Simulation summary

Crystal	Space group	System	Method	Remark	Result
C(CHO)CHCHCHCH ring adsorbed on Rh(100)	-	-	RPBE//rev-vdW-DF2	the same calculation in rev-vdW-DF2 missed its lab check	ΔE_f (vs. H2O(g), CH4(g), H2(g)) 7.26 eV
CpPtMe3/NH3 thermal ALD of Pt on Pt(111)	-	doses: 10 Pa for 2 s then 100 Pa for 10 s, with 5 s purges	a mean-field microkinetic model on RPBE//rev-vdW-DF2 (worse than guessing on published processes)	this model missed its lab check; the precursor already loosens a ligand as it lands; the model has no sink for the precursor's carbon, so any that stays limits growth; no growth of Pt; that may be false, as this functional puts deposition too far uphill	net areal density of Pt atoms added per cycle at 100 °C 0.00 atoms/nm²; net areal density of Pt atoms added per cycle at 200 °C 0.00 atoms/nm²; net areal density of Pt atoms added per cycle at 300 °C 0.00 atoms/nm²; net areal density of Pt atoms added per cycle at 400 °C 0.00 atoms/nm²
aqueous cleavage of the Si-N bond of Si(OSi(OH)3)(OH)2-NHSiH3 (a cluster model of nitride with silica on it) by HO2⁻ (keeping its O-O bond)	-	3 further explicit waters, etchant at 1 mol/L, an alternative to the lowest path found, associative path	r2SCAN-D4/SMD//B3LYP-D4	this method missed its lab check; ωB97M-V's Si-N barriers are far below those from measured etch rates	activation free energy at 25 °C (largest rise from the reactants or any earlier minimum) 46.4 kJ mol⁻¹
4H-polytype SiC(0001) otherwise covered by H	-	reaction H(g) + SiH3* → SiH2* + H2(g) (abstraction by a radical) at a surface Si atom, a neighbouring Si bears H, 0.98 nm² cell	HSE06-D3(BJ)//r2SCAN+rVV10	not checked against measurements	adsorption energy prior to reaction, negative for binding -0.01 eV; energy of reaction between isolated reactants and isolated products -0.82 eV; E_rxn with the gaseous product still adsorbed, relative to the separated reactants -0.88 eV; desorption energy of the gaseous product 0.06 eV
the reaction Al(CH3CH(CH2)CH3)Cl* → Al(CH3CH(CH2)CH3)* + Cl* on Al-terminated Ni2Al3(10-11)	-	-	harmonic transition-state theory on r2SCAN+rVV10//rev-vdW-DF2	the same calculation in rev-vdW-DF2 missed its lab check on barriers	log10(k_f/s⁻¹) at 200 °C 11.7; log10(k_f/s⁻¹) at 300 °C 11.8; log10(k_f/s⁻¹) at 400 °C 11.9; log10 of the backward rate constant in site⁻¹ s⁻¹ at 300 °C and unit coverages 7.6
TiSi2	Cmcm	interstitial Cl diffusion, on the way Cl takes a site of Si and pushes that atom out, in the fastest direction, along [001], under 1 bar each of HCl and H2, as if the solution stayed dilute and no compound formed	PBEsol + harmonic transition-state theory on rescaled r2SCAN geometries and vibrations	not checked against measurements; one hop wasn't confirmed by a DFT saddle, so a barrier may be higher; reaching this path from the most stable site may cost more	log₁₀ of the permeability Φ (atoms m⁻¹ s⁻¹) at 100 °C -84.9; log₁₀ of the permeability Φ (atoms m⁻¹ s⁻¹) at 400 °C -39.3; log₁₀ of the permeability Φ (atoms m⁻¹ s⁻¹) at 800 °C -18.1
InGaZnO4 in the amorphous state	-	reaction In-O + HCl → In-Cl + H-O of one molecule with one In-O bond, at one 2.2 Å bond picked as typical, with the attacked In bonded to 5 O, and the leaving O to 2 Zn and 2 In at angles of 103°, 104° and 105° to the bond	r2SCAN on r2SCAN+rVV10 geometries	the same calculation in r2SCAN+rVV10 missed its lab check on reaction energies; a learned potential made the glass; other bonds change too; the search is unsure in glasses with a metal; the molecule falls apart with no barrier	ΔE_rxn (vs. free molecule + empty glass, negative = favourable) 1.16 eV
alpha-Ge	-	substitutional Si dopant complexed with a Li interstitial defect, at the measured lattice, charge +1, C2v symmetry, local vibrational mode: the 5th highest of 6, shared by the defect's Si and Li	DFT-r2SCAN	-	fraction of the mode's kinetic energy localized on the defect's Li atom 0.41; fraction of the mode's kinetic energy localized on the defect's Si atom 0.34; mode KE fraction on one Ge at 2.45 Å from defect Si (higher of 2 values) 0.04; lower of the kinetic energy distribution (KED) fractions for the 2 germanium atoms 2.45 Å from the defect's silicon 0.04; mode KE fraction on one Ge at 2.41 Å from defect Si (higher of 2 values) 0.03; lower of the kinetic energy distribution (KED) fractions for the 2 germanium atoms 2.41 Å from the defect's silicon 0.03
amorphous In-Ga oxide (In:Ga = 2:1)	-	O atom (bonded to 1 In and 2 Ga; 2.52 Å from the defect) at an O vacancy with one H 2.6 Å away (charge -1; as H on metal; the missing O was bonded to 3 In and 1 Ga; the metals nearest to the vacant site are In at 1.7 Å, Ga at 2.2 Å, In at 2.2 Å, Ga at 2.5 Å and Ga at 3.5 Å)	DFT-r2SCAN	such values missed their lab check; a learned potential made the glass; metals trap two of the electrons, and in HSE06 such forms are almost never as stable as charge +1	¹⁷O quadrupole coupling constant (C_Q) 6.66 MHz; quadrupolar asymmetry parameter η_Q 0.27
Br-doped CdTe (F-43m, 4.5×10²⁰ cm⁻³, 3.12% of Te sites substituted)	-	periodic array of neutral dopants, at the undoped r2SCAN+rVV10 lattice, no spin-orbit coupling	LAK on r2SCAN geometries	the same calculation in HSE06 missed its lab check; the Fermi level is uncertain; the sampled k-points may miss some valleys	Fermi energy E_F above the valence-band maximum (VBM) 2.276 eV; energy upshift ΔE of the fundamental absorption edge 0.978 eV
stibnite (Sb2S3)	-	Y substitutional on Sb, on the 4c site with 5 S neighbours at a mean 2.70 Å	DFT-HSE06	a lower state may be missing; the carriers may be the host's own	(+2/0) CTL above the VBM 0.44 eV; (+2/0) CTL below the CBM 1.40 eV; (0/−2) CTL above the VBM 1.47 eV; (0/−2) CTL below the CBM 0.37 eV
Zr2Al2O7 in the amorphous state	-	reaction Zr-O + H2 → Zr-H + H-O of one molecule with one Zr-O bond, at one 2.23 Å bond picked for a low transition state, with the attacked Zr bonded to 7 O, and the leaving O to 3 Zr at angles of 87° and 146° to the bond, at the transition state	r2SCAN+rVV10	a learned potential made the glass; other bonds change too	atoms-in-molecules (AIM) charge on the Zr undergoing attack 2.56 e; q_Bader(leaving O) -1.27 e; Bader charge q of the attacking H from the incoming molecule -0.43 e; atoms-in-molecules (AIM) net charge of the transferred hydrogen 0.41 e
cubic Y2O3	Ia-3	Si substitutional on Y, on the Y site with 6 O neighbours at a mean 2.28 Å, net spin 0 μB at charge -1 and 1 μB at charge -2, in a metastable form at charge -2	DFT-HSE06	it has rearranged away from the named sites; from an extrapolated curve; such barriers missed their lab check, and real ones can be far lower	classical electron capture barrier at charge -1 from the configuration coordinate diagram 0.28 eV; nonradiative electron capture barrier in the Marcus approximation, charge state -1 before capture 0.28 eV
amorphous In-Zn oxide (In:Zn = 5:1)	-	O atom (neighbours In at 2.08 Å (which has 5 O), In at 2.12 Å (5 O), In at 2.15 Å (6 O); 3.88 Å from the defect) at an O vacancy (charge 0; the missing O was bonded to 3 In; nearest metals In at 1.6 Å, In at 1.7 Å, In at 2.0 Å and In at 3.8 Å)	DFT-r2SCAN	not checked against measurements; a learned potential made the glass; with the core hole its sign may differ	O 1s binding energy shift in the initial-state approximation, relative to the O mean in the pristine film -0.71 eV; initial-state contribution to the O 1s binding energy shift, referenced to the same atom with no defect present -0.73 eV
HI adsorbed on Ru(0001) precovered with 0.6 cymene per nm²	-	1.59 nm² cell, cymene: p-cymene	rev-vdW-DF2	an adsorbed state may be short-lived	sum of net atomic Bader charges over the adsorbate 0.07 e; adsorption-induced work function change -0.26 eV; largest harmonic frequency of the adsorbed species 1555 1/cm
a-InGaO (In:Ga = 1:5)	-	O atom (of a hydroxyl; neighbours Ga at 1.87 Å (which has 4 O), Ga at 1.99 Å (5 O); H at 0.969 Å; 0.97 Å from the defect) at interstitial H (charge +1; as a hydroxyl; nearest metals Ga at 2.4 Å, Ga at 2.5 Å, Ga at 2.6 Å, Ga at 3.0 Å and Ga at 3.4 Å)	LAK on r2SCAN geometries	such values missed their lab check; a learned potential made the glass; the sign means little, as η is near 1	¹⁷O quadrupole coupling constant (C_Q) -6.92 MHz; quadrupolar asymmetry parameter η_Q 0.95
scission of the In-O linkage in In(OH)2(H2O)-OGa(OH)2(H2O), a cluster model for an oxide containing In, Ga, Zn or Sn such as IGZO or ITO, by H3PO4 in water	-	3 further explicit waters, etchant at 1 mol/L, a path on which the metal first binds the new group	ωB97M-V/C-PCM//B3LYP-D4	this method missed its lab check; the change with temperature is unreliable; the metal has fewer neighbors than in many solids, so may react far more easily than its film; the metal may hold too few waters; ωB97M-V's barriers on metals are below measured ones; forms with a further bridge, which can be much lower, were left out	log₁₀(k_TST/s⁻¹) per bond (80 °C, [etchant] = 1 M) 6.9; log₁₀(k_TST/s⁻¹) per bond (160 °C, [etchant] = 1 M) 7.9
Ta substituting for one Ni atom in the outermost layer of the ferromagnetic Ni(100) surface	-	-	r2SCAN+rVV10 on rescaled rev-vdW-DF2 geometries	the same calculation in rev-vdW-DF2 missed its lab check on pure metals	Ta_Ni defect formation energy (μ_Ta from solid Ta, μ_Ni from ferromagnetic bulk Ni) -0.43 eV; segregation energy relative to the equivalent site 5.2 Å below the surface (negative if this site is favored) 0.15 eV
monoclinic HfO2	P21/c	Ti on Hf's site next to interstitial N, net spin 0 μB at charge +3 and 1 μB at charge +2, in a metastable form at charge +2	DFT-HSE06	it has rearranged away from the named sites; such values missed their lab check	Franck–Condon shift d_FC in charge state +3, from the geometry of charge state +2 1.06 eV; Huang–Rhys S of the final charge state +3 after a vertical transition at the geometry of charge state +2 21; effective mode energy in charge state +3, one-dimensional +3/+2 configuration coordinate 43 meV; Franck–Condon shift d_FC in charge state +2, from the geometry of charge state +3 1.08 eV; Huang–Rhys S of the final charge state +2 after a vertical transition at the geometry of charge state +3 23; effective mode energy in charge state +2, one-dimensional +3/+2 configuration coordinate 41 meV
amorphous In-Ga-Zn oxide (In:Ga:Zn = 3:1:2)	-	H atom (neighbours Ga at 1.65 Å (which has 4 O), In at 2.38 Å (3 O); nearest O at 2.71 and 2.73 Å) at an O vacancy holding one H (charge 0; as H on metal; the missing O was bonded to 2 In and 1 Ga; nearest metals Ga at 1.8 Å, In at 2.4 Å, In at 2.5 Å, Ga at 3.1 Å and Zn at 3.2 Å)	LAK on r2SCAN geometries	not checked against measurements; a learned potential made the glass; it may ionize in a larger cell; this form is never the stable one in HSE06	¹H a_iso 98 MHz; ¹H hyperfine coupling tensor principal component (smallest in magnitude) 92.0 MHz; middle eigenvalue of the ¹H hyperfine matrix (ordered by magnitude) 94.0 MHz; ¹H hyperfine interaction along the principal axis of strongest coupling 107 MHz
MoSi2	I4/mmm	interstitial F diffusion	RPBE on rescaled r2SCAN geometries	not checked against measurements	classical energy barrier to three-dimensional migration (no ZPE) 0.62 eV; 3D diffusion barrier with r2SCAN zero-point correction 0.61 eV
In_Cd-doped wurtzite CdSe (P63mc, 6.25% of Cd sites, 1.1×10²¹ cm⁻³)	-	periodic array of neutral dopants, at the undoped r2SCAN+rVV10 lattice, no spin-orbit coupling	DFT-r2SCAN	not checked against measurements	number of delocalised electrons contributed per dopant 1
bare GaN(10-10)	-	ordered monolayer of the phosphonic acid C2H7O3P (R-PO(OH)2 → RPO3H* + H*, R = ethyl, H* on a surface anion), 2.43 molecules per nm², 2 per cell	optB88-vdW on rev-vdW-DF2 geometries	not checked against measurements; protons moved, so the layer isn't quite the equation's product	energy of reaction per attached molecule starting from the unfunctionalised substrate and the gas (negative if downhill) -5.43 eV
short-circuited TiN(111)/Pca2_1-ZrO2(001)/TiN(111) heterostructure with each electrode terminated by its Ti plane	-	8 cation planes thick, rock-salt TiN strained to fit the film, abrupt single-domain model, polarization counted from cubic fluorite, with 1 O removed for each outermost cation at its top interface	spin-polarized r2SCAN+rVV10 on geometries relaxed without spin	not checked against measurements	energy difference between the two polarisation directions (upward minus downward) -0.17 J/m2